[r2SCAN+rVV10] clean Si(111)-2×2 adatom model, reaction Si3H8(g) → SiH(SiH3)2* + H* (dissociative adsorption; SiH(SiH3)2 goes to the Si adatom and H to the Si rest atom) at an adatom and the nearest rest atom (bare Si and bare Si), in-plane supercell area of 1.54 nm² (remark: not checked against measurements): initial-state adsorption energy ΔE_ads (negative if energetically favourable) = -0.42 eV, E_rxn of the product vs. separated reactants = -2.19 eV
[ωB97M-V//r2SCAN+rVV10] monoclinic HfO₂(1̄11) ALD starting surface with 2.3 terminal hydroxyls and 2.3 bridging hydroxyls (OH) per nm², reaction O-H* + Mn(iPr-amd)2 → O-Mn(iPr-amd)* + HiPr-amd (first ligand exchange; iPr-amd = N,N'-diisopropylacetamidinato), A = 1.31 nm² per surface cell (remark: not checked against measurements): binding energy before reaction (negative if bound) = -2.39 eV, reaction energy with both reactants and products at infinite separation = -1.14 eV, energy change from the separated reactants to the separated products, at the energetically preferred site found = -1.44 eV, ΔE_rxn from the separated reactants to the adsorbed products, prior to desorption = -2.21 eV, energy required to desorb the gaseous product = 1.07 eV
[HSE06-D3(BJ)//r2SCAN+rVV10] hydroxylated α-cristobalite SiO₂(101) (single silanols, 4.9 OH/nm²), reaction O-SiH2Me* + H2O → O-SiHMe(OH)* + H2 (co-reactant's ligand exchange; following O-H* + SiH3Me → O-SiH2Me* + H2; the grafted Si is bonded to one O of the surface), in-plane supercell area of 1.63 nm² (remark: not checked against measurements): initial-state adsorption energy ΔE_ads (negative if energetically favourable) = -0.66 eV, E_rxn (non-interacting reactants to non-interacting products) = -1.29 eV, energy of the adsorbed products relative to the separated reactants, prior to desorption = -1.37 eV, ΔE_des (gaseous product) = 0.09 eV
[rev-vdW-DF2//r2SCAN+rVV10] β-Si3N4(0001) with 6.0 NH2 and 6.0 NH per nm², reaction N-H* + Mg(EtCp)2 → N-Mg(EtCp)* + EtCpH (first ligand exchange), 1.50 nm² cell (remark: not checked against measurements; a ligand has slipped in that state): initial-state adsorption energy ΔE_ads (negative if energetically favourable) = -0.71 eV